{"compound": "bare W(110)", "system": "reaction HfCp(NMe2)3 → C11H22HfN3* + H* (by C-H scission; HfCp(NMe2)3 = (cyclopentadienyl)tris(dimethylamido)hafnium) at a full inhibitor layer of benzenethiol (bound by PhSH → C6H5* + S* + ½ H2; 2.0 per nm²), less one molecule per cell,, 1.48 nm² cell", "method": "rev-vdW-DF2//r²SCAN+rVV10", "remark": "not checked against measurements", "ETS relative to the separated reactants [eV]": -0.78, "activation barrier from the adsorbed state [eV]": 0.65, "change in transition-state energy on inhibition, inhibited minus uninhibited, most favourable site on each surface [eV]": 1.89, "reaction energy before product desorption, relative to the separated reactants [eV]": -1.57}
{"compound": "disordered RuO2 layer on Ru(0001), with 3.8 OH per nm² (a model of ruthenium's native oxide)", "system": "reaction [C2H3O2]* + HfCl4 → Cl* + [C2H3O2]HfCl3* at a full inhibitor layer of acetic acid (bound by AcOH + OH* → C2H3O2* + H2O; 3.8 per nm²), less one molecule per cell,, 1.57 nm² cell", "method": "rev-vdW-DF2//r²SCAN+rVV10", "remark": "not checked against measurements; its electronic state is in doubt; one patch of a glass that a learned potential made; the reference layer relaxed to a lower form", "ETS relative to the separated reactants [eV]": -0.89, "activation barrier from the adsorbed state [eV]": 0.55, "reaction energy before product desorption, relative to the separated reactants [eV]": -1.30}